First-principles data

formula	symmetry	system	functional	remark	result
the Σ59 (553)[1-10] symmetric tilt grain boundary in fcc Cu	-	-	DFT (r2SCAN)	-	minimum Cu-Cu distance 2.35 Å
amorphous In-Zn oxide (In:Zn = 1:1)	-	O atom (bonded to 2 In and 2 Zn at 1.93 to 2.23 Å), defect-free, quenched sample 1	r2SCAN with semicore states	such values missed their lab check; a learned potential made the glass	¹⁷O C_Q -1.15 MHz
amorphous InGaZnO4 quenched at 270 K/ps	-	O atom (bonded to 1 In, 1 Ga and 1 Zn; to 2 In, 1 Ga and 1 Zn without the defect; 2.32 Å from the defect) at interstitial H (charge -1; as a hydroxyl; nearest metals Zn at 2.5 Å, In at 2.5 Å, In at 2.7 Å, Zn at 2.7 Å and Zn at 2.8 Å)	DFT (r2SCAN)	not checked against measurements; a learned potential made the glass; the structure isn't a minimum in HSE06; it may ionize in a larger cell; metals trap two of the electrons, and in HSE06 such forms are almost never as stable as charge +1; includes a lasting rearrangement of the glass; without the cell's charged background, about 0.2 eV higher per unit of positive charge; with the core hole its sign may differ	initial-state O 1s binding energy relative to the average for oxygen in the defect-free film -0.15 eV; initial-state chemical shift of the O 1s XPS binding energy from the same atom's defect-free value -0.14 eV
cubic Ni	Fm-3m, No. 225	interstitial He (He_i) diffusion, ferromagnetic, at the highest saddle for diffusion in three dimensions, He next to 4 Ni	RPBE	-	shortest helium-nickel distance 1.70 Å; distance between the He atom and the closest Ni site of the perfect lattice 1.44 Å; helium hopping distance 1.78 Å
GaN (0001) face bearing NH3 on one in four first-layer Ga atoms and NH2 on all the others	-	etch step *Ga + *NH2 + HF(g) → *Ga-F + NH3(g) (HF turning NH2 into NH3), 1.05 nm² cell	ωB97M-V//r2SCAN+rVV10	not checked against measurements; the polar slab has an unscreened field	binding energy of the reactant on the surface before reaction (negative if bound) -0.36 eV; E_rxn, isolated reactants to isolated products -1.24 eV; overall reaction energy at the most favorable site found, separated reactants to separated products -1.24 eV; reaction energy before product desorption, relative to the separated reactants -0.03 eV
gas-phase oxidative addition Cu(hfac) + SiH4 → CuH(SiH3)(hfac)	-	hfac: hexafluoroacetylacetonate	ωB97X-D3(BJ)	a species has a lower, rearranged form; a species is a high-lying triplet, not what would really form	r(Si···H) in the product (cleaved bond) 2.58 Å; Mayer bond order of the broken Si-H bond in the product 0.05; distance between the newly bonded Cu and Si atoms in the product 2.49 Å; product Mayer bond order for the newly created Cu–Si bond 0.46; distance between the newly bonded Cu and H atoms in the product 1.54 Å; product Mayer bond order for the newly created Cu–H bond 0.81
cubic V	Im-3m, No. 229	interstitial C (C_i) diffusion, under 1 bar each of CH4 and H2, as if the solution stayed dilute and no compound formed	r2SCAN+rVV10 + harmonic transition-state theory on rescaled r2SCAN geometries and vibrations	the same calculation in r2SCAN missed its lab check on diffusivities; run without spin, though r2SCAN would give the crystal moments; beyond the dilute limit, so only a formal value	log10 permeability in atoms/(m·s) at 100 °C 18.2; log10 permeability in atoms/(m·s) at 400 °C 22.5; log10 permeability in atoms/(m·s) at 800 °C 24.8
covellite CuS	P63/mmc	r2SCAN structure	DFT-PBEsol	-	a-axis ρ₀λ figure of merit in the constant-mean-free-path approximation 15.6 ×10⁻¹⁶ Ω m²; c-axis ρ₀λ figure of merit in the constant-mean-free-path approximation 119 ×10⁻¹⁶ Ω m²; resistivity × mean free path (constant MFP, based on direction-averaged conductivity) 22.0 ×10⁻¹⁶ Ω m²